DFT results

transition-state theory on ωB97M-V//r2SCAN+rVV10 run on a-HfO2 with a surface OH coverage of 6.7 per nm², H2O adsorbed on a full inhibitor layer of butyl(dimethylamino)dimethylsilane (bound by SiMe2(nBu)(NMe2) + H* → SiC6H15* + C2H7N; 2.5 per nm²), A = 1.19 nm², P = 10 Pa (remark: r2SCAN+rVV10 missed its lab check on layers' densities and losses; one patch of a glass that a learned potential made) finished: log10 of the equilibrium fractional coverage by the intact molecule, ignoring reactions (250 °C) = -2.7
transition-state theory on optB88-vdW//r2SCAN+rVV10 run on clean (100)-oriented TiN surface, bis(ethylcyclopentadienyl)ruthenium adsorbed on a full inhibitor layer of benzaldehyde (bound by benzaldehyde → benzaldehyde*; 2.2 per nm²), A = 1.78 nm², P = 10 Pa (remark: not checked against measurements; with estimated vibrations) finished: log10 of the equilibrium fractional coverage by the intact molecule, ignoring reactions (250 °C) = -5.0